Simulation summary

Sr2CaRh [Cmcm, No. 63] by DFT (LDA) → formation energy per atom -0.2 eV per atom
Li3CdTl2 [P4/mmm, No. 123] by DFT (r2SCAN) → formation energy per atom -0.3 eV per atom
Ca4ZnSe5 [R3m, No. 160] by HSEsol → formation energy per atom -1.6 eV per atom
CsBeSbSe3 [Cmc21, No. 36] by r2SCAN+rVV10 → formation energy per atom -0.8 eV per atom
BaYCuS3 [Cmcm, No. 63] by DFT (r2SCAN) → formation energy per atom -2.0 eV per atom
YMg2Cr3S8 [R-3m, No. 166] by DFT (r2SCAN) → formation energy per atom -1.4 eV per atom
Sc5Rh3 [P63/mcm, No. 193] by DFT (r2SCAN) → formation energy per atom -0.8 eV per atom
Pr5Pd2Bi [I4/mcm, No. 140] by r2SCAN+rVV10 → formation energy per atom -0.7 eV per atom
Hg4In5Te [C2/m, No. 12] by DFT (r2SCAN) → formation energy per atom -0.1 eV per atom
Zr3Te2S4 [P3m1, No. 156] by rev-vdW-DF2 → formation energy per atom -1.4 eV per atom
Al5Sb3Te3 [Pmm2, No. 25] by r2SCAN+rVV10 → formation energy per atom -0.4 eV per atom
Mg2Ge3O8 [P63mc, No. 186] by r2SCAN+U → formation energy per atom -2.3 eV per atom
AgCdAlTe3 [C222, No. 21] by r2SCANh → formation energy per atom -0.5 eV per atom
In3SbTe2 [Immm] by DFT (r2SCAN) → formation energy per atom -0.3 eV per atom
Ca8Ga8O19 [Cm, No. 8] by DFT (r2SCAN) → formation energy per atom -2.6 eV per atom
CdAlBiTe [R3m, No. 160] by r2SCAN+rVV10 → formation energy per atom -0.2 eV per atom
octalithium silicate [P63cm, No. 185] by hybrid DFT (HSE06) → formation energy per atom -2.2 eV per atom
TlGdSe2 [R-3m, No. 166] by DFT (r2SCAN) → formation energy per atom -1.6 eV per atom
double perovskite bismuth nickel manganese oxide [P21/c, No. 14] by DFT (r2SCAN) → formation energy per atom -1.5 eV per atom
Hf3Co4Si4 [Immm, No. 71] by DFT (r2SCAN) → formation energy per atom -0.7 eV per atom
Sc2TiN3 [C2/m, No. 12] by DFT (r2SCAN) → formation energy per atom -2.1 eV per atom
SrRhBi [P21/c, No. 14] by DFT (r2SCAN) → formation energy per atom -0.6 eV per atom
Sc11Nb3O24 [P1] by hybrid DFT (HSE06) → formation energy per atom -3.5 eV per atom
α-Bi2O2(SeO3) [Aem2] by hybrid DFT (HSE06) → formation energy per atom -1.1 eV per atom; vs lab value: formation enthalpy = -959.49 kJ/mol (298.15 K, solution reaction calorimetry)
Zr3Pd4Zn4 [Immm, No. 71], ISPIN = 1 by DFT (r2SCAN) → formation energy per atom -0.5 eV per atom
2H-LiNbSe2 [P63/mmc, No. 194] by r2SCAN+rVV10 → formation energy per atom -1.3 eV per atom
La2MgPdO6 [P21/c, No. 14] by DFT (r2SCAN) → formation energy per atom -2.7 eV per atom
Sc5TeSe5 [C2/m, No. 12] by DFT (r2SCAN) → formation energy per atom -1.8 eV per atom
Cu2Mg(PO4)2 [P1, No. 1] by r2SCAN+U → formation energy per atom -2.2 eV per atom
SrSiN2 [P21/c, No. 14] by r2SCAN+rVV10 → formation energy per atom -1.5 eV per atom
In4SbS3 [I4/mmm, No. 139] by r2SCAN+rVV10 → formation energy per atom -0.5 eV per atom
AgCdInSe3 [Cm, No. 8] by r2SCAN+rVV10 → formation energy per atom -0.6 eV per atom